Calculated properties

## PtCuBiS₃(0 1 0) surface (P2₁2₁2₁), terminated by PtCuBiS3 over PtCuBiS3
r²SCAN results
change in distance of the outermost Pt atoms from the slab midplane on relaxation: -0.22 Å
change in distance of the outermost Bi atoms from the slab midplane on relaxation: -0.23 Å
change in distance of the outermost Cu atoms from the slab midplane on relaxation: -0.48 Å

## Sc₃Se(1 0 0) surface (Cmcm), terminated by Sc₃Se over Sc₃Se
r²SCAN results
change in distance of the outermost Se atoms from the slab midplane on relaxation: 0.05 Å

## merenskyite (PdTe₂), (101̄0)-oriented surface, terminated by Te over Pd
r2SCAN+rVV10 results
change in distance of the outermost Te atoms from the slab midplane on relaxation: -0.02 Å

## Ir₂TaMg(0 0 1) surface (I4/mmm), terminated by a half layer of MgTa over 2 Ir
r²SCAN results
change in distance of the outermost Mg atoms from the slab midplane on relaxation: -0.06 Å
change in distance of the outermost Ta atoms from the slab midplane on relaxation: -0.48 Å